DFT results

When rutile VO2 [P42/mnm] is calculated with PET-OMat-S (machine-learned potential), the E − E_fluorite is -209.3 meV per atom. We ran PBEsol on tetragonal HfO2 and found that its E − E_fluorite is -23.00 meV per atom.